Simulation summary

Within LDA, CuMnTe2 [R-3m] is found to have a net magnetization of 1.00 Bohr magnetons per atom.

Within r²SCAN, Ti2CrPt [Fm-3m] is found to have an average volume per atom of 14.5 Å3/atom.

Within r²SCAN, AuMnVF6 [P4_2nm] is found to have a largest single-site spin moment (m_max) of 4.620 μ_B.

Within r²SCAN, fluorite TiO2 [Fm-3m] (remark: doubtful: it includes the strain energy of another functional's geometry) is found to have an energy per atom referenced to the P42/nmc structure of 154.2 meV per atom.